First-principles data

Formula  Space group  System  Method  Remark  Segregation energy per Ag atom from the bulk to the relaxed fracture surface (negative for an embrittler) [eV]  Change in relaxed work of separation ΔW_sep/W_sep,0 relative to the pure crystal [%]
Ir  #225  (111) cleavage with Ag replacing Ir atoms at the fracture plane, 3.91 Ag per nm² or 1 per 4 primitive cells of the plane, neutral cell, cut between atomic planes 2.22 Å apart  RPBE on rescaled r²SCAN geometries  the same calculation in r2SCAN missed its lab check  -1.22  -18.0